[TASK] an O vacancy with added H and OH near the interface of nitrided SiO2 on the polar faces of 4H-SiC, 0.9 Å into the amorphous SiO2 from interface 1, the Si face, (0001), of 4H-SiC against nitrided SiO2 (remark: one site in one model; a lower structure may be missing; the same calculation in HSE06 missed its lab check): (+2/0) charge transition level above the VBM of 4H-SiC = 0.47 eV
[TASK] interstitial O near the interface of Al2O3 on 4H-SiC(0001), 0.5 Å into the amorphous Al2O3 from interface 2, the C face, (000-1), of 4H-SiC against Al2O3, bonded to 3 Al at charge 0, bonded to 4 Al at charge -2 (remark: one site in one model; includes a wider rearrangement of the stack; the defect moves or rebonds away from this site; not converged with the cell's size; its depth differs with its charge; the same calculation in HSE06 missed its lab check): (0/-2) charge transition level above the VBM of 4H-SiC = 0.51 eV